Computed values

Q: What does DFT-r2SCAN give for Ag2ScInS4 (I-4, #82)?
A: The average Bader volume per Ag atom is 22.7 Å3, the average Bader volume per Sc atom is 11.9 Å3, the average Bader volume per In atom is 18.8 Å3 and the average Bader volume per S atom is 29.8 Å3.